DFT results

1. hexagonal Mo3TlTe3(0001) surface in #176, slab thickness = 6.9 Å: DFT-PBE mean nearest-neighbour (NN) spacing 2.799 angstrom, z_max − z_min of the slab's atomic positions 4.824 angstrom, minimum interatomic distance 2.458 angstrom
2. HfVTe4 in P2/m, sheet, 2 layers: DFT-PBE DOS near EF (about ±0.2 eV) 0.494 states/eV per atom, spin polarisation near the Fermi level 54.25 %, largest local magnetic moment (spin contribution) 1.449 μ_B
3. FeOF in Pmn21: DFT-PBEsol largest local magnetic moment (spin contribution) 3.283 μ_B [experiment: FeOF (tetragonal, P42/mnm): ordered moment 4.8 μB (for Fe, neutron diffraction)]
4. RuNbO4 in Cmmm, (010) surface, 9.9 Å film: DFT-PBE (remark: doubtful: it includes the strain energy of another functional's geometry) E_surf 0.6 J/m2
5. InAl5P6 in P3m1, neutral Al vacancy (site 1 of 5), 48-atom cell, from the pure elements: RPBE (remark: doubtful: it includes the strain energy of another functional's geometry) E_form 4.4 eV
6. WGeSi in I4mm, (110) surface, 9.2 Å film: DFT-PBEsol mean nearest-neighbour (NN) spacing 2.547 angstrom, z_max − z_min of the slab's atomic positions 7.270 angstrom, minimum interatomic distance 2.493 angstrom
7. monoclinic ordered CoSi0.25Ge0.75 in #8: SevenNet-l3i5 (machine-learned potential) (remark: without LO-TO splitting) maximum zone-center phonon frequency (no LO-TO splitting) 369 cm-1
8. monoclinic ordered Sn0.25Ge0.75Se0.5Te0.5(010) surface in #8, slab thickness = 10.3 Å: DFT (LDA) (remark: doubtful: it includes the strain energy of another functional's geometry) E_surf 0.4 J/m2
9. orthorhombic TiO2(010) surface in #62, slab thickness = 5.7 Å: SevenNet-l3i5 (machine-learned potential) E_surf 0.2 J/m2 [experiment: TiO2 (rutile, P42/mnm): mean surface energy 2.2 J/m² (surface enthalpy)]
10. rhombohedral ordered Hg0.5Zn0.5Te in #160, In on the Zn site (InZn), substituted fraction x = 1/7: DFT-r2SCAN calculated gap between the highest occupied and lowest unoccupied levels 0.000 eV, calculated maximum gap around the Fermi energy 0.236 eV
11. In2PBr in Pmn21, sheet, 2 layers: PET-OMat-S+D3(BJ) (machine-learned potential) cleavage energy Ecl 0.2 J/m2
12. orthorhombic-I HfO2(001) surface in #61, slab thickness = 10.1 Å: vdW-DF-C09 IP 7.2 eV